Calculated properties

YGeBi (Cmcm) by GGA-PBEsol → average volume per atom 24.7 Å³ per atom
Tl$_{3}$AsSe$_{3}$ (11$\bar{2}$0) (R3m, #160), 4.9 Å thick by r²SCAN → E$_{surf}$ 0.23 J m-2
Zr2CoRuSi2 (C2/m) by r²SCAN → average volume per atom 15.4 Å³ per atom
Cu$_{2}$GeO$_{3}$ (010) (Cc, #9), 15.9 Å thick by HSE (remark: doubtful: the cells may differ in a second way, such as a distortion that only some of them made, so their differences needn't come from the stated change) → theoretical band gap E$_{g}$ 1.54 eV
CdZn4SSe4 (I-4m2), (100) surface, 4.0 Å film by HSE12 (remark: doubtful: it includes the strain energy of another functional's geometry) → E$_{surf}$ 0.29 J m-2
hafnium germanide (Hf$_{2}$Ge) (I4/mcm, #140), Li-for-Ge substitution ($\mathrm{Li_{Ge}}$), on 1 of 8 sublattice sites by vdW-DF3-opt1 → mean density of states in a window of roughly ±0.4 eV centred on E$_{F}$ 0.631 states/eV per atom
intermetallic Au$_{4}$In$_{10}$Bi (P$\bar{1}$, #2), neutral vacant Au site ($\mathrm{Va_{Au}}$) (site 1 of 2), 30-atom supercell, referenced to the pure elements by HSE (remark: doubtful: it includes the strain energy of another functional's geometry) → E$_{f}$ 1.19 eV
SnGe$_{3}$Se$_{8}$ (C2, #5), Te-for-Se substitution ($\mathrm{Te_{Se}}$) (site 4 of 4), on 1 of 24 sublattice sites by r²SCAN → substitution energy 0.48 eV
intermetallic La$_{2}$AuGa$_{7}$ (P$\bar{4}$m2, #115), neutral vacant La site ($\mathrm{Va_{La}}$), 30-atom supercell, referenced to the pure elements by r²SCAN → E$_{f}$ 3.68 eV
La$_{2}$SeF$_{2}$Cl$_{2}$ (R$\bar{3}$m, #166), 2D form, 2 layers thick by MS-PBEl → average electron effective mass 0.80 m_e
Sc2Cu2Hf2AsS7 (Pmc21), far pair by WC → theoretical energy gap between occupied and unoccupied states 0.000 eV
strontium bismuth oxide (SrBi$_{2}$O$_{6}$) (P$\bar{3}$1m, #162), Ti-for-Bi substitution ($\mathrm{Ti_{Bi}}$), on 1 of 6 sublattice sites by CAM-B3LYP (remark: doubtful: the run may have ended in a false, metastable or unconverged electronic or spin state) → theoretical largest energy gap near the Fermi level 3.145 eV, theoretical energy gap between occupied and unoccupied states 0.000 eV [measured: undoped SrBi2O6 (P-31m): optical gap = 2.0 eV (diffuse reflectance)]
AgBiSF$_{2}$ (Cmcm, #63), P-for-S substitution ($\mathrm{P_{S}}$), on 1 of 6 sublattice sites by GGA-PBEsol → theoretical largest energy gap near the Fermi level 1.164 eV, theoretical energy gap between occupied and unoccupied states 0.274 eV
Ag$_{3}$TeSe$_{3}$Br (R3m, #160), Sb-for-Se substitution ($\mathrm{Sb_{Se}}$), on 1 of 12 sublattice sites by r²SCAN → lattice constant a 8.240 Å, c 11.97 Å, average of the 4 shortest interatomic distances from the doping site 2.742 Å, per-atom volume change ΔV/V$_{0}$ 0.780 %
titanium tin platinum sulfide (Ti$_{2}$SnPtS$_{8}$) (P3m1, #156) by r²SCAN+rVV10 → lattice constant a 3.517 Å, c 22.71 Å
Hf$_{3}$Nb$_{4}$C$_{2}$N$_{5}$ (Cm, #8), neutral vacant Hf site ($\mathrm{Va_{Hf}}$) (site 2 of 3), 42-atom supercell, referenced to the pure elements by GGA-PBEsol → E$_{f}$ 3.42 eV